Computed values

When the Co(tmeda)Cl2/Si2Cl6/H2 thermal ALD process for CoSi2 on Co/Si-terminated CoSi2(110) (doses: 10 Pa for 2 s then 100 Pa for 10 s then 100 Pa for 10 s, with 5 s purges, tmeda: tetramethylethylenediamine) is calculated with a mean-field microkinetic model on RPBE//rev-vdW-DF2 (worse than guessing on published processes) (remark: this model missed its lab check; growth from the precursor alone may be false; the model has no sink for the precursor's carbon, so any that stays limits growth; no growth of CoSi2; that may be false, as this functional puts deposition too far uphill), the net Co loading per cycle at T = 100 °C is 0.00 atoms/nm², the net Si loading per cycle at T = 100 °C is 0.00 atoms/nm², the net Co loading per cycle at T = 200 °C is 0.00 atoms/nm², the net Si loading per cycle at T = 200 °C is 0.00 atoms/nm², the net Co loading per cycle at T = 300 °C is 0.00 atoms/nm² and the net Si loading per cycle at T = 300 °C is 0.00 atoms/nm².

We ran a mean-field microkinetic model on rev-vdW-DF2 (worse than guessing on published processes) on thermal ALD of Co on Co(0001) from Co(iPr-amd)2, then Al(CH3)3 (doses: 10 Pa for 2 s then 100 Pa for 10 s, with 5 s purges, iPr-amd: N,N'-diisopropylacetamidinate) (remark: this model missed its lab check; the precursor already loosens a ligand as it lands; the model has no sink for the precursor's carbon, so any that stays limits growth; saturation is unsure, as dense layers rebuild the surface; no growth of Co, with solid AlN favoured; that may be false, as this functional puts deposition too far uphill) and found that its net Co loading per cycle at T = 100 °C is 0.00 atoms/nm².